Calculated properties

| Formula | Symmetry | Functional | Formation energy [eV/atom] |
|---|---|---|---|
| Fr2NaGaF6 | R-3m | DFT-r2SCAN | -3.03 |
| Br8InNa2Pu | P2/m | r2SCAN+U | -1.57 |
| Ag6AlMg12 | R-3 | DFT-r2SCAN | -0.08 |
| Y3MgSc3Se8 | R-3m | DFT-r2SCAN | -1.93 |
| GeNa3S3 | P2_1/c | DFT-r2SCAN | -1.10 |
| Hg2SnSe4 | I-4 | r2SCAN+rVV10 | -0.32 |
| Cl6KPuU | P-31c | r2SCAN+U | -2.26 |
| AuMn3Pt12 | P4/mmm | DFT-r2SCAN | -0.38 |